Calculated properties

Q: What does LDA give for Ir₃Si₂ (space group P3̄m1)?
A: The computed band gap Eg is 0.00 eV.

Task: estimate the r2SCAN result for Fe₂RuRhPt₂ (space group P4mm) (1:1 superlattice) (remark: not the ground state; doubtful).
Answer: cell volume per atom 13.9 Å3/atom